First-principles data

Te, slab model of the (0001) surface, about 8 Å thick, with S for the outermost Te by DFT (PBEsol) → work function Φ 5.22 eV
InAl₂P₂As(100) (Imm2), 6.0 Å film by DFT (PBEsol) → mean NN distance 2.394 Å, separation of the film's two opposite outermost atomic planes 4.717 Å, shortest interatomic distance 2.327 Å
HfZrTi₂Si₈ (Cm), Ti-site Ta, 1 in 4 by rev-vdW-DF2 → DOS within ~0.4 eV of EF 0.336 states/eV per atom
MgGeO₃ (Cm) by DFT (PBEsol) → unit cell dimension a 12.45 Å, unit cell dimension b 2.982 Å, unit cell dimension c 6.044 Å, mass density 4.424 g/cm^3, mean NN distance 1.839 Å, angle β between the conventional lattice vectors a and c 104.1 degrees [measured: MgGeO3 (ilmenite, R-3): density 4.97 g/cm³]
TiGeSi (Fdd2) by DFT (PBEsol) → DOS within ~0.2 eV of EF 0.362 states/eV per atom
NaAg₂SbS₄ (I4̄2m) by PBE+D3(BJ) (remark: doubtful: it includes the strain energy of another functional's geometry) → heat of formation -0.34 eV per atom
SrAl₄ (I4/mmm), Sr-site Y, 1 in 5 by DFT (PBEsol) → DOS within ~0.4 eV of EF 0.345 states/eV per atom
Ta₃WMo₃ (R3m), Ta-site Sc (site 3 of 3), under -2.25% of biaxial strain in the (0001) plane, 1 in 12 by rev-vdW-DF2 (remark: doubtful: it includes the strain energy of another functional's geometry) → energy of substitution 0.79 eV
Cd₂ZnSe₃(100) (I4̄m2), 6.4 Å film by PET-OMAD-S (machine-learned potential) → surface energy σ 0.38 J/m^2
wurtzite CdS(112̄0) (P6₃mc), 4.2 Å film by r2SCAN meta-GGA → EA 3.66 eV [measured: CdS (P63mc): electron affinity 4.5 eV (n-type)]
BiSbTe₃ (Immm), Te-site As (next to 4 Bi and 2 Sb), 16.7% As by DFT (PBE) → DOS within ~0.4 eV of EF 0.560 states/eV per atom
SrCu₂Sb₂ (Cmme) by r2SCAN meta-GGA → unit cell dimension a 6.451 Å, unit cell dimension b 6.471 Å, unit cell dimension c 10.75 Å
LaMnAs (P4/nmm) by r2SCAN+rVV10 → DOS within ~0.2 eV of EF 0.750 states/eV per atom, electron spin polarization in an energy window around EF -73.17 %, maximum local spin moment 3.188 μ_B
GeSb₂STe₃ (R3m), isolated sheet, 2 layers by DFT-LDA (remark: doubtful) → VBM depth below vacuum 4.86 eV
Sn₂SiGe₃ (Cmc2₁) by DFT (PBE) → maximum zone-centre vibrational frequency of the computational cell 365.2 1/cm, ΔH_mix relative to SiGe (P63mc) and SnGe (P63mc) 9.926 meV atom⁻¹
CoAg(112̄0) (P6̄m2), 9.3 Å film by DFT-LDA → net magnetic moment μ 0.83 μB/atom